Task: estimate the ωB97X-D3(BJ) result for gaseous Mo(NtBu)Me2⁺ (doublet, cation of: (tert-butylimido)dimethylmolybdenum).
Answer: distance between the molybdenum and nitrogen atoms 1.654 Å, molybdenum–carbon distance (centre to ligand) 2.057 Å, bond angle ∠(C–Mo–C) 109 ° and θ(C–Mo–N) 101 °

Task: estimate the ωB97X-D3(BJ) result for the transition state of the gas-phase reaction Mo(N(CH3)2)4 + cyclo[CH2SiH2CH2SiH2] → Mo(CH2SiH2CH2SiH2N(CH3)2)(N(CH3)2)3 (singlet path; second reactant: a molecular model of a carbosilane ring of two Si; surface modeled: a low-k organosilicate) (remark: another of the model's groups binds in the highest saddle, which may lie too low).
Answer: bond-breaking Mo···N distance 2.25 Å, bond order (Mayer) of the Mo–N bond undergoing cleavage 0.32, bond-breaking Si···C distance 2.07 Å, bond order (Mayer) of the Si–C bond undergoing cleavage 0.73, r(Mo–C) for the bond being formed 2.57 Å and BO_Mayer(Mo–C) of the forming bond 0.27

Q: What does ωB97X-D3(BJ) give for gaseous Mo(NMe2)4⁺ (doublet, cation of: tetrakis(dimethylamido)molybdenum)?
A: The molybdenum–nitrogen distance (centre to ligand) is 1.893 Å, the minimum N-Mo-N angle is 109 ° and the max. bond angle N-Mo-N is 110 °.

Q: What does ωB97X-D3(BJ) give for the product complex of the gas-phase silylation Mo((CH3)3CN)2(N(CH3)2)2 + Si2H6 → Mo((CH3)3CN)2(N(CH3)2)(SiH3) + SiH3N(CH3)2 (singlet)?
A: The length of the Mo–N bond that is cleaved in the reaction is 2.21 Å, the MBO(Mo–N) for the bond broken during the reaction is 0.46, the scissile Si–Si bond distance is 4.97 Å, the Mayer bond order of the Si-Si bond cleaved in the reaction is 0.00, the molybdenum–silicon distance for the bond that the reaction forms is 2.53 Å and the molybdenum-silicon bond order from Mayer analysis for the bond that the reaction forms is 0.86.